Calculated properties

Formula	System	Theory	Remark	Result	expt.
aluminum antimonide (110) surface	film thickness 6.5 Å	LAK	doubtful: so small a gap may close between the k-points	computed bandgap energy 0.0 eV	bulk AlSb (F-43m): band gap 1.6 eV (300 K)
orthorhombic tantalum nickel selenide	2D sheet, 1 layer thick	PBE+D3(BJ)	-	DOS near EF (about ±0.2 eV) 0.222 states/eV per atom	-